Crystal & System & Functional & Remark & Bader charge of the reacting H atom at the transition state [e] & Bader charge of the reacting Ti atom at the transition state [e] & Bader charge of the reacting N atom at the transition state [e] \\
\hline
hydroxylated MgO(111), with 13.1 bridging OH per nm² & reaction O-H* + Ti(NMe2)4 → O-Ti(NMe2)3* + HNMe2 (first ligand exchange), 0.91 nm² cell & r2SCAN+rVV10 & crowded by its periodic images; charges from the smooth valence density & 0.56 & 2.12 & -1.27 \\